Simulation summary

gaseous Co(vtms)(CO)2(NO), name: dicarbonyl(nitrosyl)(vinyltrimethylsilane)cobalt / G0W0@ωB97X-D3(BJ)//ωB97X-D3(BJ) (remark: not checked against measurements; spin-contaminated) / negative of the energy of occupied level 13 relative to vacuum, counted from the highest, degenerate levels grouped: 11.0 eV / negative of the energy of occupied level 14 relative to vacuum, counted from the highest, degenerate levels grouped: 11.4 eV / negative of the energy of occupied level 15 relative to vacuum, counted from the highest, degenerate levels grouped: 11.5 eV / negative of the energy of occupied level 16 relative to vacuum, counted from the highest, degenerate levels grouped: 13.8 eV / negative of the energy of occupied level 17 relative to vacuum, counted from the highest, degenerate levels grouped: 13.8 eV / negative of the energy of occupied level 18 relative to vacuum, counted from the highest, degenerate levels grouped: 14.2 eV
gaseous Rh(O2CH)2, name: bis(formato)rhodium / G0W0@ωB97X-D3(BJ)//ωB97X-D3(BJ) (remark: not checked against measurements) / negative of the energy of occupied level 13 relative to vacuum, counted from the highest, degenerate levels grouped: 16.1 eV / negative of the energy of occupied level 14 relative to vacuum, counted from the highest, degenerate levels grouped: 16.5 eV / negative of the energy of occupied level 15 relative to vacuum, counted from the highest, degenerate levels grouped: 16.9 eV / negative of the energy of occupied level 16 relative to vacuum, counted from the highest, degenerate levels grouped: 17.5 eV / negative of the energy of occupied level 17 relative to vacuum, counted from the highest, degenerate levels grouped: 20.7 eV / negative of the energy of occupied level 18 relative to vacuum, counted from the highest, degenerate levels grouped: 20.9 eV